Simulation summary

According to PET-MAD-S 1.6 (machine-learned potential), Hf₂PdGa intermetallic (Fm3̄m) has a volume per atom of 17.8 Å^3/atom.